Within r2SCAN, Al1 C2 Nb4 Ru1 (space group P$\bar{3}$m1) (sheared by +4.5% between the [0001] and [11$\bar{2}$0] axes) is found to have a density of states within about 0.4 eV of the Fermi level of 0.452 states/eV per atom, an energy relative to the unstrained cell of 6.553 meV/atom and a shear stress of 3.029 GPa.

Nb1 O8 Ta1 Zr2 (space group P$\bar{4}$m2) was studied in PBE (remark: doubtful), where its density of states within about 0.4 eV of the Fermi level equals 0.520 states/eV per atom.

Within r2SCAN+SOC, Ag1 Au2 Sn3 (space group P$\bar{3}$m1) (lattice parameters set to Au$_2$CuSn$_3$ values) is found to have a density of states within about 0.4 eV of the Fermi level of 0.300 states/eV per atom.

Hf1 N3 Ti1 V1 (space group P$\bar{3}$m1) (33% unlike-species pairs, P$\bar{3}$m1 ordering) was studied in PW91, where its density of states within about 0.4 eV of the Fermi level equals 0.523 states/eV per atom.

Al1 O3 V1 (space group R3c) (spin polarisation off) was studied in r2SCAN, where its density of states within about 0.4 eV of the Fermi level equals 0.988 states/eV per atom.

Ag6 Au5 In3 (space group P3m1) was studied in PBE, where its density of states within about 0.4 eV of the Fermi level equals 0.265 states/eV per atom.

Within PBEsol, SnGe4Pb (space group C2) is found to have a density of states within about 0.4 eV of the Fermi level of 0.300 states/eV per atom.

Ag2 Au1 Cu2 In7 (space group P2) (at a pressure of 6 GPa) was studied in PBEsol, where its density of states within about 0.4 eV of the Fermi level equals 0.342 states/eV per atom.

Ag5 F6 Li1 (space group P$\bar{3}$m1) was studied in PBE (remark: doubtful), where its density of states within about 0.4 eV of the Fermi level equals 0.076 states/eV per atom.

N4 Ta1 Ti2 W1 (space group P3m1) (ε_[0001] = +1.6%, uniaxial) was studied in PBEsol, where its density of states within about 0.4 eV of the Fermi level equals 0.401 states/eV per atom, its energy relative to the unstrained cell equals 4.601 meV/atom and its uniaxial stress, positive in tension equals 9.917 GPa.

Ti3C2Si (space group P63/mmc) was studied in r2SCAN, where its density of states within about 0.4 eV of the Fermi level equals 0.294 states/eV per atom.

Within r2SCAN, C1 N1 Zr2 (space group P4/mmm) is found to have a density of states within about 0.4 eV of the Fermi level of 0.247 states/eV per atom.

Fe2 Mn1 Ni6 Pd3 (space group Pmm2) (+2.4% biaxial strain parallel to (001)) was studied in r2SCAN, where its density of states within about 0.4 eV of the Fermi level equals 0.556 states/eV per atom, its spin polarisation near the Fermi level equals -49.53 % and its largest spin moment on one atom equals 3.789 μB.

Within TPSS, Bi1 Ni2 Sn1 (space group P$\bar{6}$m2) (at a pressure of 16 GPa) is found to have a density of states within about 0.4 eV of the Fermi level of 0.463 states/eV per atom.

Within GFN1-xTB (tight binding), Ge2SiC (space group Pmm2) (at 5 GPa) is found to have a density of states within about 0.4 eV of the Fermi level of 0.220 states/eV per atom.

Mo1 N6 W5 (space group P$\bar{6}$m2) (+1.5% biaxial strain parallel to (0001)) was studied in PBEsol, where its density of states within about 0.4 eV of the Fermi level equals 0.557 states/eV per atom.

MoNb5CN5 (space group P3m1) (at 8 GPa) was studied in revTPSS, where its density of states within about 0.4 eV of the Fermi level equals 0.477 states/eV per atom.

WMoSe2Te2 (space group Pm) was studied in TPSS, where its density of states within about 0.4 eV of the Fermi level equals 0.298 states/eV per atom.

Within revPBE+D3(BJ), Al2 Cl9 Ga1 (space group P$\bar{3}$m1) (remark: doubtful) is found to have a density of states within about 0.4 eV of the Fermi level of 0.098 states/eV per atom.

Within PBEsol, Au3 Ba2 La1 O6 (space group P4/mmm) (remark: doubtful) is found to have a density of states within about 0.4 eV of the Fermi level of 0.122 states/eV per atom.

Within PBE, C2 Nb1 Si1 (space group P3m1) (ε_[1$\bar{1}$00] = +0.75%, uniaxial) is found to have a density of states within about 0.4 eV of the Fermi level of 0.411 states/eV per atom.

Mg14 Na1 Nb1 (space group P$\bar{6}$m2) was studied in PBEsol, where its density of states within about 0.4 eV of the Fermi level equals 0.544 states/eV per atom.

Within rVV10, Re1 S8 Ta1 W2 (space group Pmm2) is found to have a density of states within about 0.4 eV of the Fermi level of 0.344 states/eV per atom.

Ag1 Al1 Mo12 Pt2 (space group P2/m) (-2% biaxial strain parallel to (010)) was studied in PBE, where its density of states within about 0.4 eV of the Fermi level equals 0.804 states/eV per atom, its energy relative to the unstrained cell equals 21.06 meV/atom and its mean in-plane stress, positive in tension equals -10.98 GPa.

Sc3P2 (space group P4/m) (-1% biaxial strain in the (001) plane) was studied in LDA, where its density of states within about 0.4 eV of the Fermi level equals 0.851 states/eV per atom.

Within PBE, Cr3 P1 (space group I$\bar{4}$2m) is found to have a density of states within about 0.4 eV of the Fermi level of 1.010 states/eV per atom.

Within PBEsol, Sr3Mo2O7 (space group I4/mmm) (on the lattice of Sr3V2O7) is found to have a density of states within about 0.4 eV of the Fermi level of 0.336 states/eV per atom.

Within r2SCAN, Al2 C2 Hf3 Ti1 (space group P$\bar{3}$m1) (17% unlike-species pairs, P$\bar{3}$m1 ordering) is found to have a density of states within about 0.4 eV of the Fermi level of 0.310 states/eV per atom and an energy relative to the P3m1 order of 0.101 meV/atom.

TaNb7N8 (space group Fmm2) (-2% uniaxial strain along [001]) was studied in PBEsol (remark: doubtful: the average over energy may be far from the value at the Fermi level itself, and can even change the other way), where its density of states within about 0.4 eV of the Fermi level equals 0.115 states/eV per atom.

VCrMo4N6 (space group P3m1) was studied in PBE, where its density of states within about 0.4 eV of the Fermi level equals 0.564 states/eV per atom.

RuCoNi2Si8 (space group P2/m) (at 7.5 GPa) was studied in PBE, where its density of states within about 0.4 eV of the Fermi level equals 0.267 states/eV per atom.

ordered TiGe$_{0.25}$Si$_{1.75}$ (space group C2) (sheared by +2.4% between the [001] and [010] axes) was studied in PBEsol, where its density of states within about 0.4 eV of the Fermi level equals 0.365 states/eV per atom.